Crystal  Symmetry  Functional  Volume [Å³/atom]
Li₆AgBiO₆  R3̄m, rhombohedral  r2SCAN  10.4